First-principles data

crystal & space group & system & functional & remark & result \\
\hline
aqueous half-reaction [Ru(OH)4(H2O)2] + e⁻ ⇌ [Ru(OH)4(H2O)2]⁻ & - & - & ωB97M-V/SMD//B3LYP-D4 with no outer waters and a literature proton hydration energy & this method missed its lab check; the method's mean absolute error on like measurements is 0.49 V & E° vs SHE 0.13 V \\
AlB2-type TaB$_2$ & - & averaged over orientations, single crystal with fully diffuse surfaces & r²SCAN + spin-orbit coupling + a Boltzmann size-effect model & not checked against measurements; its bulk resistivity comes from a calculation that missed its lab check; the phonons aren't converged & ρ$_{film}$ (5 nm, 295 K) 18.9 μΩ-cm; ρ$_{film}$ (10 nm, 295 K) 15.7 μΩ-cm; ρ$_{film}$ (20 nm, 295 K) 14.2 μΩ-cm; ρ$_{film}$ (50 nm, 295 K) 13.3 μΩ-cm \\
cubic La2O3 & Ia-3 & interstitial H & DD-RSH-CAM & this charge state isn't settled & shortest H–O bond length, q = +1 0.96 Å; shortest H–La bond length, q = -1 2.44 Å \\
an N vacancy near the interface of SiO2 on Si3N4 & - & 2.4 Å into the amorphous Si3N4 from interface 2, at a site bonded to 3 Si & r²SCAN & one site in one model; shallow levels aren't counted & thermodynamically stable charge state with E$_F$ at the valence band maximum of amorphous Si$_3$N$_4$ 1 e; stable charge state at the CBM of amorphous Si$_3$N$_4$ -1 e \\
clean TiN(100) & - & reaction Mo(NMe2)4 → C8H23MoN4* + H* (by C-H scission, on the surface's metal atoms; Mo(NMe2)4 = tetrakis(dimethylamido)molybdenum) at a full inhibitor layer of bis(dimethylamino)dimethylsilane (bound by SiMe2(NMe2)2 → SiC4H12N* + C2H6N*; 1.1 per nm²), 1.78 nm² cell & r²SCAN+rVV10 & its electronic state is in doubt & d(C–H) of the reacting pair at the TS 1.79 Å; d(H–Ti) of the reacting pair at the TS 1.83 Å; d(C–Ti) of the reacting pair at the TS 2.43 Å \\
single gas-phase pair of neutral K and Ta atoms & - & lowest electronic state found, relative to the separate atoms & scalar-relativistic LDA & not checked against measurements; lacks spin-orbit coupling, which matters here & interaction potential at an internuclear distance of 1 Å 139.7 eV; interaction potential at an internuclear distance of 1.1 Å 90.60 eV; interaction potential at an internuclear distance of 1.2 Å 59.66 eV; interaction potential at an internuclear distance of 1.3 Å 39.32 eV; interaction potential at an internuclear distance of 1.4 Å 25.88 eV; interaction potential at an internuclear distance of 1.5 Å 16.91 eV \\
HfO$_2$/SiO$_2$ on (001) Si$_{0.75}$Ge$_{0.25}$ coherently strained to silicon & - & O atom (bonded to 2 Si at 1.59 to 1.67 Å with an angle of 138°; 3.4 Å from the defect's centre; 0.8 Å into the amorphous SiO2 from the Si0.75Ge0.25/SiO2 interface at the channel's lower face) at a Si dangling bond (backed by two Ge and one Si) (charge -1; 0.3 Å into the Si0.75Ge0.25 from the Si0.75Ge0.25/SiO2 interface at the channel's lower face) in a stack & PBEsol ΔSCF on HSE06 geometries & atoms' shifts narrowly missed their lab check; one small model of the interface; the alloy is an ordered stand-in & O 1s binding energy shift with respect to the average peak position within the amorphous SiO$_2$ on top of the channel without the defect -1.12 eV; initial-state part of the O 1s shift (relative to the mean line inside the amorphous SiO2 on the channel's upper face without the defect) -0.49 eV; final-state (screening) part of the O 1s shift (relative to the mean line inside the amorphous SiO2 on the channel's upper face without the defect) -0.63 eV \\
Br_Si defect 0.4 Å beneath the Sc-terminated (010) surface of ScSi & - & axes c < a < b, Br relaxes off the site & rev-vdW-DF2 & this method missed its lab check on pure metals & substitution energy of Br for Si (Br referenced to gas-phase HBr minus ½ H$_2$, Si to solid Si) -1.42 eV; energy of the impurity at this site relative to the same kind of site 5.4 Å deep (negative means more stable here) -2.71 eV \\
the gas-phase reaction CaEt2 → CaEt + Et & - & - & r²SCAN-D4//PBE0-D3(BJ) & not checked against measurements & bond dissociation enthalpy (BDE) at 298 K 167.6 kJ/mol \\
α-cristobalite SiO$_2$(101) surface with 4.9 single silanol groups per nm² & - & band of the bend of OH bonded to Si (the 3rd highest in wavenumber of 3 such; 3 modes per cell) at the reacting site after the step O-H* + Hf(OMe)4 → O-Hf(OMe)3* + MeOH, 1.6 nm² cell & r²SCAN+rVV10 & such values missed their lab check in r2SCAN+rVV10; the product may have lower forms & harmonic frequency ω of the band's lowest-frequency mode 874 cm^-1; position of the band's highest-lying mode in the harmonic approximation 911 cm^-1 \\
amorphous 2:1:2 indium-gallium-zinc oxide & - & O atom (bonded to 2 In and 1 Ga; to 2 In, 1 Ga and 1 Zn without the defect; 2.80 Å from the defect) at an O vacancy holding two H (charge 0; as two H on metals; the missing O was bonded to 3 In and 1 Ga; nearest metals Ga at 1.9 Å, In at 2.3 Å, In at 2.6 Å, In at 2.6 Å and Ga at 3.3 Å) & r²SCAN & such values missed their lab check; a learned potential made the glass & ¹⁷O quadrupole coupling C_Q (eQV_zz/h) 3.42 MHz; EFG asymmetry parameter η 0.24 \\
a-SiBCN containing 8 at.% H (Si$_{28}$B$_{24}$N$_{54}$C$_8$H$_{10}$ cell) & - & reaction Si-N + H2 → Si-H + H-N of one molecule with one Si-N bond, at one 1.74 Å bond picked as typical, with the attacked Si bonded to 4 N, and the leaving N to 1 B and 2 Si at angles of 116° and 121° to the bond & r²SCAN+rVV10 & this method missed its lab check on reaction energies; the glass is a bond-switching model; other bonds change too; this glass's gap and easiest reactions may be those of defects; the attacked bond doesn't fully break & ΔE$_r$ with respect to the isolated gas molecule and the empty glass host (exothermic if < 0) 1.50 eV \\
2H-MoSe$_2$ & P6$_3$/mmc, no. 194 & As dopant on a Mo site & r²SCAN+rVV10 & the spin is unsure & N$_{unpaired}$ (q = 0) 1; N$_{unpaired}$ (q = -1) 0.0; m$_{loc}$(As), q = 0, PAW-sphere projection 0.00 μ_B \\
N segregated at the Σ7 (321)[$\bar{1}$11] symmetric tilt grain boundary in fcc Ir & - & most stable site, one solute atom per 0.83 nm² & r²SCAN & - & solute-to-nearest-Ir distance for the N solute 1.99 Å; net atomic charge of the N solute (Bader) -0.96 e; Voronoi atomic volume of segregated N 10.6 Å3 \\
O vacancy near the SiO$_2$/Si$_{0.75}$Ge$_{0.25}$(110) interface, Si$_{0.75}$Ge$_{0.25}$ coherently strained to Si & - & 0.6 Å into the amorphous SiO2 from interface 2, at a site bonded to 2 Si & HSE06 & one site in one model; one charge is only metastable; this method missed its lab check & +1/0 CTL relative to the Si$_{0.75}$Ge$_{0.25}$ VBM -2.79 eV; (+1/0) charge transition level below the CBM of Si$_{0.75}$Ge$_{0.25}$ 3.69 eV; (+1/0) charge transition level above the a-SiO$_2$ VBM 1.08 eV; (+1/0) charge transition level below the CBM of amorphous SiO$_2$ 6.40 eV \\
elementary step Si$_2$H$_6$* → SiH$_3$SiH$_2$* + H* on the Si termination of tetragonal MoSi$_2$(112) at 19.4 nm⁻² Mo precoverage & - & 1.24 nm² cell & r²SCAN+rVV10//rev-vdW-DF2 & the same calculation in rev-vdW-DF2 missed its lab check on clean surfaces' barriers; an adsorbed state may be short-lived; a pose with a barely broken bond is lower; the surface itself rearranges; the layer rearranges into a lower form than its reference; only an estimate, as no saddle converged & activation energy of the reverse reaction from the separately adsorbed products 1.14 eV \\